First-principles data

According to HSEsol, Ti3AlC in Pm-3m (+0.75% uniaxial strain along [110]) has a calculated energy band gap of 0.00 eV. According to DD-r2SCANH, RbKZnSn in P21/m (+3.6% biaxial strain in the (001) plane) (remark: doubtful: the k-points may have missed a band edge, or a crossing of bands) has a calculated energy band gap of 0.98 eV. According to r2SCAN0, ordered Sr$_{0.5}$Ca$_{0.5}$LiP in P$\bar{3}$m1 has a calculated energy band gap of 2.80 eV. According to PBE0, ordered YGa$_{0.5}$Al$_{0.5}$N$_{2}$ in I$\bar{4}$ has a calculated energy band gap of 4.53 eV.